Ni<sub>6</sub>SbTe<sub>2</sub> (1 0 0) surface (I4mm), 3.8 Å film
functional: r²SCAN
vacuum work function: 4.53 eV

FeRuP<sub>4</sub> (1 1 0) surface (P2/m), 4.9 Å film
functional: N12
remark: doubtful
vacuum work function: 4.38 eV

LaScTiIr2 (I-4m2), (100) surface, 8.5 Å film
functional: r2SCAN+D3(BJ)-ATM
vacuum work function: 3.25 eV

BaSr3Pd (I4mm), (100) surface, 9.1 Å film
functional: PBEsol
vacuum work function: 2.55 eV

Y2CuTe, (010) film, about 11 Å thick (on the ordered crystal's own axes)
functional: PBEsol+SOC
vacuum work function: 3.85 eV

MgLaY, (100) film, about 8 Å thick
functional: rVV10
vacuum work function: 3.22 eV

YScMn2CSi2 (Cm), (010) surface, 9.2 Å film
functional: r2SCAN+rVV10
vacuum work function: 3.97 eV

In<sub>2</sub>PtCa<sub>8</sub> (0 0 1) surface (C2/m), 6.7 Å film
functional: AM05
vacuum work function: 2.00 eV

TaZrHf<sub>2</sub>Se<sub>8</sub> (Pm), free-standing 2D crystal, 1 layer
functional: HSE06+D3(BJ)
remark: doubtful
vacuum work function: 5.08 eV

In<sub>2</sub>AgNi (0 1 0) surface (Imm2), 10.8 Å film
functional: LDA
vacuum work function: 4.54 eV

InAu2SbBi2 (R3m), (11-20) surface, 7.1 Å film
functional: HSE06
vacuum work function: 4.29 eV

Re2SSeTe2, arsenic substituting for sulfur in a sheet, 1 out of 6
functional: PBEsol
remark: doubtful: the cell isn't fully relaxed
vacuum work function: 4.96 eV